First-principles data

Task: estimate the WC result for CaAl<sub>2</sub>C<sub>2</sub> (P2/m).
Answer: density of states within about 0.2 eV of the Fermi level 0.271 states/eV per atom, shear modulus (Hill average) 56.10 GPa, Young's modulus (Hill average) 141.8 GPa, Poisson's ratio (Hill average) 0.264, longitudinal speed of sound in a polycrystal 8.066 km/s and transverse speed of sound in a polycrystal 4.567 km/s